Within HSE06-D3(BJ)//r2SCAN+rVV10, the reaction O-Mg(EtCp)* + O3 → O-Mg(EtCpO3)* (oxidant's insertion; following O-H* + Mg(EtCp)2 → O-Mg(EtCp)* + EtCpH; the grafted Mg is bonded to one O and one OH of the surface) on α-cristobalite SiO2(101) with 4.9 single silanols per nm² (1.63 nm² cell) (remark: not checked against measurements; one determinant describes ozone poorly) is found to have an Ea (relative to the adsorbed state) of 0.42 eV, a transition state energy with respect to the isolated reactants of 0.17 eV and an activation energy for the back reaction of 1.45 eV.